First-principles data

With r2SCAN meta-GGA, we obtain for Sb$_\text{Ge}$ (site 4 of 4) in Si$_{5}$CGe$_{4}$ [#1] (1 in 12) a density of electronic states g(E) within roughly 0.4 eV on either side of the Fermi level of 0.092 states/eV per atom.
Calculations on Cd substituting for Ca in Ca2MgPd4Sb3 [P-4m2] (1 in 8) with SG4 yield a density of electronic states g(E) within roughly 0.4 eV on either side of the Fermi level of 0.495 states/eV per atom.
With r2SCAN meta-GGA, we obtain for C substituting for B in Zr3InB [Pm-3m] (12.5% C) a density of electronic states g(E) within roughly 0.4 eV on either side of the Fermi level of 0.519 states/eV per atom.
Calculations on chromium gallium carbide MAX phase with DFT-LDA yield a density of electronic states g(E) within roughly 0.4 eV on either side of the Fermi level of 0.907 states/eV per atom.
Calculations on neutral N$_\text{i}$ in ScZrP$_{2}$ [#166] (52-atom cell) with HSE06 hybrid DFT yield a density of electronic states g(E) within roughly 0.4 eV on either side of the Fermi level of 0.266 states/eV per atom.
With r2SCAN meta-GGA, we obtain for Au$_\text{Zn}$ in ZnNiGaO$_{4}$ [#74] (1 in 4) a density of electronic states g(E) within roughly 0.4 eV on either side of the Fermi level of 0.215 states/eV per atom, a spin polarization around the Fermi energy of 83.83 %, a total magnetic moment per cell of 3 Bohr magnetons and a largest single-site spin moment (m$_{max}$) of 1.100 Bohr magnetons.
With r²SCAN+SOC, we obtain for AgCu$_{2}$TiS$_{4}$ [#121] a density of electronic states g(E) within roughly 0.4 eV on either side of the Fermi level of 0.654 states/eV per atom.
With DFT (PBEsol), we obtain for Zr4Ta2C5 [C2/m] a density of electronic states g(E) within roughly 0.4 eV on either side of the Fermi level of 0.288 states/eV per atom, a G$_{H}$ of 158.3 GPa, a polycrystalline Young's modulus (Hill) of 385.1 GPa, a Voigt-Reuss-Hill Poisson ratio ν$_{VRH}$ of 0.216, a polycrystalline P-wave velocity of 6.957 km s⁻¹ and a v$_{t}$ (polycrystal) of 4.186 km s⁻¹.
With DFT (PBEsol), we obtain for YNiSn [#157] a density of electronic states g(E) within roughly 0.4 eV on either side of the Fermi level of 0.440 states/eV per atom.
Calculations on Ru$_{4}$Pd$_{2}$Ni$_{2}$Si$_{7}$Ge [#8] with r2SCAN meta-GGA yield a density of electronic states g(E) within roughly 0.4 eV on either side of the Fermi level of 0.294 states/eV per atom and a Ru$_{2}$PdNiGe$_{4}$–Ru$_{2}$PdNiSi$_{4}$ mixing energy (Pm endmembers as reference) of 6.412 meV atom⁻¹.
Calculations on MgY$_{2}$Cu$_{2}$ [#127] with MS-B86bl yield a density of electronic states g(E) within roughly 0.4 eV on either side of the Fermi level of 0.882 states/eV per atom.
Calculations on Mn$_{3}$FeSi$_{4}$ [#146] with rSCAN yield a density of electronic states g(E) within roughly 0.4 eV on either side of the Fermi level of 0.421 states/eV per atom, a spin polarization around the Fermi energy of -44.72 % and a largest single-site spin moment (m$_{max}$) of 2.202 Bohr magnetons.